According to r2SCAN-L, Y4Ag2ZnGa (R-3m) (+3.38% shear strain between [1-100] and [11-20]) has a density of states within about 0.2 eV of the Fermi level of 0.751 states/eV per atom. At the MS1 level, Ir2Ti (Cmcm) shows a density of states within about 0.2 eV of the Fermi level of 0.963 states/eV per atom. At the optPBE-vdW level, Co2BaSi (Pmmn) shows a density of states within about 0.2 eV of the Fermi level of 1.222 states/eV per atom, a spin polarisation near the Fermi level of -68.92 % and a largest spin moment on one atom of 0.935 μB. According to vdW-DF2, Ag2BaSi (R3m) has a density of states within about 0.2 eV of the Fermi level of 0.590 states/eV per atom and a mean Fermi velocity of 4.068 10⁵ m/s. At the mBEEF level, Sn4CuPd (P4/mmm) (under uniaxial strain of +1.5% in the [001] direction) shows a density of states within about 0.2 eV of the Fermi level of 0.321 states/eV per atom. According to r2SCAN meta-GGA, TiAl3-type Pd3In (I4/mmm) (+3% uniaxial strain along [100]) has a density of states within about 0.2 eV of the Fermi level of 0.355 states/eV per atom, a mean Fermi velocity of 7.265 10⁵ m/s, an energy relative to the unstrained cell of 4.024 meV/atom and a uniaxial stress, positive in tension of 2.802 GPa. According to MGGAC, Sn8PtNi (C222) has a density of states within about 0.2 eV of the Fermi level of 0.355 states/eV per atom. At the optPBE-vdW level, Al4Co3Ru (P4/mmm) shows a density of states within about 0.2 eV of the Fermi level of 0.314 states/eV per atom. At the PBEsol+SOC level, cadmium monoxide (CdO) (P4_2/mmc) shows a density of states within about 0.2 eV of the Fermi level of 0.136 states/eV per atom. At the r2SCAN meta-GGA level, Sn4Au3CuEu2 (C222) (at the lattice parameters of Eu2CuAu3Ge4) shows a density of states within about 0.2 eV of the Fermi level of 0.627 states/eV per atom, a spin polarisation near the Fermi level of 53.94 % and a largest spin moment on one atom of 6.458 μB. According to DFT-LDA, Zr4RuRh (P4/mmm) has a density of states within about 0.2 eV of the Fermi level of 0.828 states/eV per atom. At the DFT-LDA level, In2Au2Cu (P-3m1) shows a density of states within about 0.2 eV of the Fermi level of 0.232 states/eV per atom.